Q: What does HSE06 give for Al substituting for B in SrGa2B2O7 in R32 (1 in 8)?
A: The unit-cell parameter a is 4.985 Å, the c is 24.74 Å, the average nearest-neighbor distance at the 3-coordinate dopant site is 1.682 Å and the relative change in volume per atom is 0.701 %.

Q: What does r2SCAN give for Cl substituting for Se in UOSe in P4/nmm (12.5% Cl) (remark: doubtful)?
A: The electronic DOS in a window of about ±0.4 eV centered on the Fermi energy is 0.454 states/eV per atom and the spin polarization near EF is 99.30 %.

Task: estimate the HSE06 result for Ga on the Ge site (GaGe) in LaTaGe in P4/nmm, tetragonal (1 out of 8).
Answer: electronic DOS in a window of about ±0.4 eV centered on the Fermi energy 0.589 states/eV per atom

Task: estimate the PBEsol result for Co3NiCu4 in Fmm2, orthorhombic.
Answer: net spin moment 0.67 Bohr magnetons per atom

Task: estimate the HSE06 result for the (110) MgHf2Zr surface in P4mm, tetragonal (film 10.9 angstroms in thickness).
Answer: theoretical E_gap 0.00 eV

Task: estimate the r2SCAN result for a neutral Sr-on-Te antisite in SrTeO4 in C2/c (24-atom cell).
Answer: net spin magnetisation per cell 4 μB

Task: estimate the r2SCAN result for Cd on the Fe site (CdFe) in FeSO4F in C2/c, monoclinic (1 out of 4) (remark: not the ground state).
Answer: net spin magnetisation per cell 14 μB and largest local spin magnetic moment μ_spin 4.057 μB

Q: What does r2SCAN give for HfAuIn in Cmcm, orthorhombic?
A: The electronic DOS in a window of about ±0.2 eV centered on the Fermi energy is 0.358 states/eV per atom.

Q: What does HSE06 give for the (100) VPd7 surface in I4/mmm, tetragonal (film 7.7 angstroms in thickness)?
A: The theoretical E_gap is 0.00 eV.

Task: estimate the r2SCAN result for the (101) surface of La5Ga4Al in P4/mmm (10.9 Å film).
Answer: mean nearest-neighbour (NN) spacing 2.963 Å, geometric slab thickness excluding atomic radii 10.89 Å and shortest interatomic distance 2.608 Å

Q: What does HSE06 give for the (110) V5Mo4 surface in I4/mmm, tetragonal (film 19.3 angstroms in thickness) (remark: doubtful: it includes the strain energy of another functional's geometry)?
A: The surface energy is 2.95 J m-2.

Q: What does PET-OMat-S (machine-learned potential) give for CaNi3Sb2 in C2/m, monoclinic (remark: without LO-TO splitting)?
A: The highest phonon wavenumber at q = 0 (without LO–TO splitting) is 278 1/cm.

Task: estimate the SevenNet-0 (machine-learned potential) result for MnCoPt2Ni2 in P2/m, monoclinic.
Answer: lowest optical phonon frequency at Γ (imaginary shown as negative) 58.86 1/cm

Q: What does HSE06 give for Ga3B4P7 in I-4m2, tetragonal?
A: The theoretical max. energy gap near EF is 1.134 eV and the theoretical E_gap (HOMO-LUMO) is 1.134 eV.

Task: estimate the mBEEF result for Ga2AlN2As in Pm.
Answer: electronic DOS in a window of about ±0.4 eV centered on the Fermi energy 0.065 states/eV per atom

Q: What does LDA give for the (110) Ag3CuAl2 surface in P4mm, tetragonal (film 8.6 angstroms in thickness) (remark: doubtful: it includes the strain energy of another functional's geometry)?
A: The surface energy is 1.24 J m-2.